Relaxed structures from a DFT study of EtSH adsorbed on Cu(100), with half a layer of Cl in fourfold hollows (c(2×2))

They can include metastable forms and reference structures, such as a clean host or a free molecule. Learned potentials proposed many of the starting structures, and made any amorphous part.

A slab (C2Cl8Cu64H6S), relaxed in r2SCAN+rVV10 with the first 32 atoms held:
81
Lattice="10.07 0 0 0 10.07 0 0 0 28" pbc="T T F"
Cu 1.259 1.259 5
Cu 3.776 1.259 5
Cu 6.294 1.259 5
Cu 8.811 1.259 5
Cu 1.259 3.776 5
Cu 3.776 3.776 5
Cu 6.294 3.776 5
Cu 8.811 3.776 5
Cu 1.259 6.294 5
Cu 3.776 6.294 5
Cu 6.294 6.294 5
Cu 8.811 6.294 5
Cu 1.259 8.811 5
Cu 3.776 8.811 5
Cu 6.294 8.811 5
Cu 8.811 8.811 5
Cu 0 0 6.78
Cu 2.518 0 6.78
Cu 5.035 0 6.78
Cu 7.553 0 6.78
Cu 0 2.518 6.78
Cu 2.518 2.518 6.78
Cu 5.035 2.518 6.78
Cu 7.553 2.518 6.78
Cu 0 5.035 6.78
Cu 2.518 5.035 6.78
Cu 5.035 5.035 6.78
Cu 7.553 5.035 6.78
Cu 0 7.553 6.78
Cu 2.518 7.553 6.78
Cu 5.035 7.553 6.78
Cu 7.553 7.553 6.78
Cu 1.259 1.259 8.584
Cu 3.777 1.259 8.569
Cu 6.294 1.26 8.582
Cu 8.813 1.259 8.568
Cu 1.257 3.776 8.567
Cu 3.778 3.777 8.58
Cu 6.294 3.777 8.569
Cu 8.811 3.777 8.583
Cu 1.258 6.295 8.583
Cu 3.777 6.296 8.568
Cu 6.294 6.293 8.585
Cu 8.81 6.293 8.569
Cu 1.259 8.812 8.569
Cu 3.776 8.811 8.585
Cu 6.294 8.81 8.568
Cu 8.812 8.811 8.584
Cu 0.002 0 10.368
Cu 2.519 0.001 10.368
Cu 5.035 -0.001 10.363
Cu 0.001 2.517 10.367
Cu 2.517 2.517 10.362
Cu 5.037 2.519 10.368
Cu 7.554 2.519 10.365
Cu 2.514 5.038 10.358
Cu 5.037 5.036 10.366
Cu 7.551 5.034 10.371
Cu 10.068 5.036 10.367
Cu 0 7.553 10.366
Cu 2.518 7.555 10.367
Cu 5.035 7.553 10.369
Cu 7.553 7.551 10.368
Cu 7.555 10.067 10.36
Cl 6.307 1.242 12.006
Cl 1.262 1.256 12.028
Cl 3.751 3.791 11.994
Cl 8.818 3.773 12.014
Cl 1.256 6.301 12.022
Cl 6.291 6.292 12.024
Cl 3.78 8.813 12.029
Cl 8.812 8.81 12.024
H 4.072 1.516 13.841
S 6.133 3.546 14.742
C 4.076 1.635 14.924
H 6.191 1.242 15.139
H 3.348 2.408 15.178
H 5.146 4.351 15.172
H 3.743 0.696 15.373
C 5.46 1.998 15.432
H 5.48 2.065 16.52

A slab (C2Cl8Cu64H6S), relaxed in r2SCAN+rVV10 with the first 32 atoms held:
81
Lattice="10.07 0 0 0 10.07 0 0 0 28" pbc="T T F"
Cu 1.259 1.259 5
Cu 3.776 1.259 5
Cu 6.294 1.259 5
Cu 8.811 1.259 5
Cu 1.259 3.776 5
Cu 3.776 3.776 5
Cu 6.294 3.776 5
Cu 8.811 3.776 5
Cu 1.259 6.294 5
Cu 3.776 6.294 5
Cu 6.294 6.294 5
Cu 8.811 6.294 5
Cu 1.259 8.811 5
Cu 3.776 8.811 5
Cu 6.294 8.811 5
Cu 8.811 8.811 5
Cu 0 0 6.78
Cu 2.518 0 6.78
Cu 5.035 0 6.78
Cu 7.553 0 6.78
Cu 0 2.518 6.78
Cu 2.518 2.518 6.78
Cu 5.035 2.518 6.78
Cu 7.553 2.518 6.78
Cu 0 5.035 6.78
Cu 2.518 5.035 6.78
Cu 5.035 5.035 6.78
Cu 7.553 5.035 6.78
Cu 0 7.553 6.78
Cu 2.518 7.553 6.78
Cu 5.035 7.553 6.78
Cu 7.553 7.553 6.78
Cu 1.259 1.259 8.582
Cu 3.776 1.259 8.569
Cu 6.293 1.259 8.583
Cu 8.81 1.259 8.568
Cu 1.259 3.777 8.568
Cu 3.777 3.776 8.581
Cu 6.295 3.777 8.568
Cu 8.811 3.777 8.584
Cu 1.259 6.294 8.585
Cu 3.776 6.296 8.568
Cu 6.294 6.295 8.583
Cu 8.812 6.294 8.569
Cu 1.259 8.811 8.568
Cu 3.777 8.811 8.585
Cu 6.293 8.812 8.569
Cu 8.81 8.811 8.584
Cu 2.518 0 10.364
Cu 5.035 0.001 10.369
Cu 7.551 0.001 10.368
Cu -0.001 2.519 10.362
Cu 2.518 2.518 10.365
Cu 5.036 2.517 10.365
Cu 7.552 2.518 10.367
Cu 0.002 5.035 10.367
Cu 2.518 5.036 10.364
Cu 5.037 5.037 10.362
Cu 7.553 5.037 10.366
Cu 0 7.552 10.367
Cu 2.518 7.553 10.368
Cu 5.035 7.554 10.368
Cu 7.553 7.554 10.367
Cu 10.068 10.069 10.362
Cl 1.245 1.253 12.015
Cl 6.294 1.263 12.018
Cl 3.785 3.789 12
Cl 8.812 3.779 12.021
Cl 1.258 6.296 12.027
Cl 6.295 6.299 12.019
Cl 3.771 8.818 12.023
Cl 8.812 8.813 12.022
H 1.451 3.621 13.721
H 2.349 1.271 14.674
C 1.487 3.491 14.805
H 9.919 2.087 14.896
H 9.444 3.773 15.118
S 2.869 2.381 15.225
H 1.781 4.452 15.233
C 0.147 3.035 15.348
H 0.188 2.897 16.429

A slab (C2Cl8Cu64H6S), relaxed in r2SCAN+rVV10 with the first 32 atoms held:
81
Lattice="10.07 0 0 0 10.07 0 0 0 28" pbc="T T F"
Cu 1.259 1.259 5
Cu 3.776 1.259 5
Cu 6.294 1.259 5
Cu 8.811 1.259 5
Cu 1.259 3.776 5
Cu 3.776 3.776 5
Cu 6.294 3.776 5
Cu 8.811 3.776 5
Cu 1.259 6.294 5
Cu 3.776 6.294 5
Cu 6.294 6.294 5
Cu 8.811 6.294 5
Cu 1.259 8.811 5
Cu 3.776 8.811 5
Cu 6.294 8.811 5
Cu 8.811 8.811 5
Cu 0 0 6.78
Cu 2.518 0 6.78
Cu 5.035 0 6.78
Cu 7.553 0 6.78
Cu 0 2.518 6.78
Cu 2.518 2.518 6.78
Cu 5.035 2.518 6.78
Cu 7.553 2.518 6.78
Cu 0 5.035 6.78
Cu 2.518 5.035 6.78
Cu 5.035 5.035 6.78
Cu 7.553 5.035 6.78
Cu 0 7.553 6.78
Cu 2.518 7.553 6.78
Cu 5.035 7.553 6.78
Cu 7.553 7.553 6.78
Cu 1.259 1.26 8.584
Cu 3.775 1.259 8.568
Cu 6.295 1.259 8.581
Cu 8.812 1.259 8.569
Cu 1.259 3.776 8.569
Cu 3.776 3.777 8.584
Cu 6.294 3.777 8.568
Cu 8.812 3.776 8.584
Cu 1.26 6.293 8.583
Cu 3.777 6.295 8.569
Cu 6.294 6.293 8.584
Cu 8.812 6.293 8.568
Cu 1.26 8.811 8.568
Cu 3.777 8.812 8.585
Cu 6.294 8.811 8.569
Cu 8.812 8.812 8.583
Cu 0.001 0.001 10.363
Cu 2.518 0.001 10.368
Cu 5.036 -0.001 10.365
Cu 7.553 0.001 10.367
Cu 2.516 2.518 10.368
Cu 5.033 2.518 10.363
Cu 7.553 2.518 10.365
Cu 10.069 2.516 10.369
Cu 0 5.033 10.368
Cu 2.518 5.036 10.366
Cu 5.035 5.036 10.367
Cu 7.553 5.035 10.368
Cu 0.002 7.549 10.362
Cu 2.518 7.553 10.367
Cu 5.036 7.554 10.368
Cu 7.552 7.552 10.363
Cl 1.256 1.255 12.022
Cl 6.282 1.267 12.002
Cl 3.774 3.779 12.02
Cl 8.809 3.776 12.018
Cl 1.26 6.293 12.021
Cl 6.293 6.295 12.025
Cl 3.774 8.809 12.028
Cl 8.822 8.797 12.013
H 6.476 8.95 13.676
C 6.466 9.065 14.761
H 8.78 9.627 14.854
H 5.508 9.517 15.026
S 7.695 0.252 15.234
H 5.86 7.038 15.164
H 7.609 7.28 15.177
C 6.654 7.731 15.455
H 6.637 7.846 16.538

A slab (C2Cl8Cu64H6S), relaxed in r2SCAN+rVV10 with the first 32 atoms held:
81
Lattice="10.07 0 0 0 10.07 0 0 0 28" pbc="T T F"
Cu 1.259 1.259 5
Cu 3.776 1.259 5
Cu 6.294 1.259 5
Cu 8.811 1.259 5
Cu 1.259 3.776 5
Cu 3.776 3.776 5
Cu 6.294 3.776 5
Cu 8.811 3.776 5
Cu 1.259 6.294 5
Cu 3.776 6.294 5
Cu 6.294 6.294 5
Cu 8.811 6.294 5
Cu 1.259 8.811 5
Cu 3.776 8.811 5
Cu 6.294 8.811 5
Cu 8.811 8.811 5
Cu 0 0 6.78
Cu 2.518 0 6.78
Cu 5.035 0 6.78
Cu 7.553 0 6.78
Cu 0 2.518 6.78
Cu 2.518 2.518 6.78
Cu 5.035 2.518 6.78
Cu 7.553 2.518 6.78
Cu 0 5.035 6.78
Cu 2.518 5.035 6.78
Cu 5.035 5.035 6.78
Cu 7.553 5.035 6.78
Cu 0 7.553 6.78
Cu 2.518 7.553 6.78
Cu 5.035 7.553 6.78
Cu 7.553 7.553 6.78
Cu 1.259 1.258 8.583
Cu 3.777 1.259 8.57
Cu 6.294 1.26 8.584
Cu 8.811 1.258 8.569
Cu 1.261 3.776 8.568
Cu 3.776 3.775 8.585
Cu 6.294 3.776 8.569
Cu 8.811 3.775 8.581
Cu 1.259 6.294 8.584
Cu 3.775 6.294 8.568
Cu 6.294 6.294 8.582
Cu 8.812 6.294 8.568
Cu 1.259 8.811 8.569
Cu 3.776 8.813 8.584
Cu 6.294 8.813 8.568
Cu 8.812 8.813 8.584
Cu 2.519 -0.001 10.367
Cu 5.036 0.001 10.369
Cu 7.553 0.001 10.369
Cu 0.002 2.515 10.362
Cu 2.518 2.517 10.367
Cu 5.036 2.518 10.37
Cu 7.551 2.518 10.369
Cu 0.002 5.035 10.364
Cu 2.518 5.036 10.367
Cu 5.035 5.034 10.363
Cu 7.553 5.035 10.364
Cu 0 7.551 10.368
Cu 2.517 7.553 10.367
Cu 5.033 7.555 10.361
Cu 7.554 7.554 10.362
Cu 0.001 10.068 10.368
Cl 1.262 1.255 12.019
Cl 6.294 1.258 12.015
Cl 3.776 3.779 12.027
Cl 8.828 3.773 11.999
Cl 1.259 6.294 12.025
Cl 6.287 6.301 12.014
Cl 3.778 8.808 12.022
Cl 8.808 8.804 12.025
H 8.149 5.602 14.147
H 5.727 4.443 14.165
S 6.666 3.878 14.942
C 7.714 5.358 15.118
H 6.169 6.869 15.067
C 6.991 6.552 15.712
H 8.53 5.029 15.763
H 7.677 7.396 15.819
H 6.578 6.312 16.692

A slab (C2Cl8Cu64H6S), relaxed in rev-vdW-DF2 with the first 32 atoms held:
81
Lattice="10.204 0 0 0 10.204 0 0 0 28.3724" pbc="T T F"
Cu 1.276 1.276 5.066
Cu 3.826 1.276 5.066
Cu 6.378 1.276 5.066
Cu 8.928 1.276 5.066
Cu 1.276 3.826 5.066
Cu 3.826 3.826 5.066
Cu 6.378 3.826 5.066
Cu 8.928 3.826 5.066
Cu 1.276 6.378 5.066
Cu 3.826 6.378 5.066
Cu 6.378 6.378 5.066
Cu 8.928 6.378 5.066
Cu 1.276 8.928 5.066
Cu 3.826 8.928 5.066
Cu 6.378 8.928 5.066
Cu 8.928 8.928 5.066
Cu 0 0 6.87
Cu 2.551 0 6.87
Cu 5.102 0 6.87
Cu 7.653 0 6.87
Cu 0 2.551 6.87
Cu 2.551 2.551 6.87
Cu 5.102 2.551 6.87
Cu 7.653 2.551 6.87
Cu 0 5.102 6.87
Cu 2.551 5.102 6.87
Cu 5.102 5.102 6.87
Cu 7.653 5.102 6.87
Cu 0 7.653 6.87
Cu 2.551 7.653 6.87
Cu 5.102 7.653 6.87
Cu 7.653 7.653 6.87
Cu 1.276 1.276 8.694
Cu 3.827 1.276 8.68
Cu 6.378 1.277 8.691
Cu 8.93 1.276 8.679
Cu 1.274 3.827 8.678
Cu 3.828 3.827 8.69
Cu 6.378 3.827 8.68
Cu 8.928 3.827 8.693
Cu 1.275 6.378 8.693
Cu 3.827 6.38 8.679
Cu 6.378 6.377 8.694
Cu 8.928 6.377 8.68
Cu 1.276 8.929 8.68
Cu 3.826 8.928 8.695
Cu 6.378 8.927 8.678
Cu 8.929 8.928 8.694
Cu 0.002 0 10.495
Cu 2.552 0.001 10.496
Cu 5.101 -0.001 10.489
Cu 2.55 2.55 10.489
Cu 0.001 2.551 10.495
Cu 5.103 2.553 10.493
Cu 7.654 2.553 10.491
Cu 2.547 5.105 10.486
Cu 5.104 5.103 10.492
Cu 7.652 5.101 10.498
Cu 10.202 5.103 10.495
Cu 0 7.654 10.493
Cu 2.551 7.655 10.495
Cu 5.102 7.653 10.496
Cu 7.653 7.651 10.496
Cu 7.656 10.201 10.487
Cl 6.39 1.259 12.146
Cl 3.8 3.842 12.136
Cl 1.277 1.272 12.17
Cl 8.935 3.822 12.158
Cl 1.272 6.385 12.165
Cl 6.374 6.378 12.165
Cl 3.83 8.931 12.172
Cl 8.928 8.928 12.167
H 4.11 1.535 14.036
S 6.18 3.602 14.878
C 4.152 1.649 15.127
H 6.29 1.287 15.27
H 3.411 2.41 15.416
H 5.199 4.401 15.365
H 3.85 0.692 15.583
C 5.549 2.035 15.59
H 5.606 2.102 16.686

A slab (C2Cl8Cu64H6S), relaxed in vdW-DF2 with the first 32 atoms held:
81
Lattice="10.6168 0 0 0 10.6168 0 0 0 29.5204" pbc="T T F"
Cu 1.327 1.327 5.272
Cu 3.981 1.327 5.272
Cu 6.636 1.327 5.272
Cu 9.289 1.327 5.272
Cu 1.327 3.981 5.272
Cu 3.981 3.981 5.272
Cu 6.636 3.981 5.272
Cu 9.289 3.981 5.272
Cu 1.327 6.636 5.272
Cu 3.981 6.636 5.272
Cu 6.636 6.636 5.272
Cu 9.289 6.636 5.272
Cu 1.327 9.289 5.272
Cu 3.981 9.289 5.272
Cu 6.636 9.289 5.272
Cu 9.289 9.289 5.272
Cu 0 0 7.148
Cu 2.655 0 7.148
Cu 5.308 0 7.148
Cu 7.963 0 7.148
Cu 0 2.655 7.148
Cu 2.655 2.655 7.148
Cu 5.308 2.655 7.148
Cu 7.963 2.655 7.148
Cu 0 5.308 7.148
Cu 2.655 5.308 7.148
Cu 5.308 5.308 7.148
Cu 7.963 5.308 7.148
Cu 0 7.963 7.148
Cu 2.655 7.963 7.148
Cu 5.308 7.963 7.148
Cu 7.963 7.963 7.148
Cu 1.326 1.328 9.045
Cu 3.98 1.326 9.04
Cu 6.636 1.327 9.037
Cu 9.292 1.327 9.04
Cu 1.324 3.981 9.04
Cu 3.983 3.982 9.036
Cu 6.637 3.983 9.04
Cu 9.29 3.983 9.043
Cu 1.327 6.635 9.044
Cu 3.982 6.638 9.041
Cu 6.636 6.636 9.045
Cu 9.289 6.635 9.042
Cu 1.327 9.29 9.042
Cu 3.98 9.288 9.045
Cu 6.635 9.286 9.04
Cu 9.291 9.289 9.044
Cu 2.654 -0.001 10.908
Cu 2.653 2.65 10.899
Cu 0.001 2.653 10.91
Cu 5.31 2.656 10.897
Cu 7.963 2.659 10.899
Cu 2.65 5.311 10.897
Cu 5.313 5.306 10.903
Cu 7.962 5.307 10.911
Cu 10.615 5.309 10.909
Cu -0.001 7.963 10.906
Cu 2.654 7.963 10.909
Cu 5.309 7.961 10.91
Cu 7.962 7.959 10.91
Cu 0 10.615 10.909
Cu 5.304 10.615 10.897
Cu 7.966 10.613 10.897
Cl 6.653 1.304 12.633
Cl 3.93 4.001 12.623
Cl 1.325 1.309 12.664
Cl 9.3 3.973 12.653
Cl 6.625 6.619 12.661
Cl 1.317 6.656 12.657
Cl 3.994 9.291 12.667
Cl 9.277 9.282 12.659
H 4.256 1.585 14.503
S 6.349 3.653 15.419
C 4.266 1.692 15.588
H 6.401 1.312 15.791
H 3.533 2.456 15.86
H 5.388 4.459 15.92
H 3.946 0.743 16.028
C 5.666 2.057 16.099
H 5.689 2.119 17.186
